Simulation summary

With r2SCAN meta-GGA, we obtain for the (100) Ir1 S1 Sb1 surface in Pca2₁ (12.1 Å slab) a computed band gap of 0.35 eV. With GGA-PBEsol, we obtain for Nb₆Ni₇ mu phase a computed band gap of 0.00 eV. With DFT-LDA, we obtain for Pb4 Se3 Sn1 Te2 in I4mm a computed band gap of 0.43 eV. Calculations on the (10-10) Pb2 S3 Se3 Sn4 surface in P-3m1 (10.8 Å slab) with GGA-PBEsol yield a computed band gap of 0.33 eV.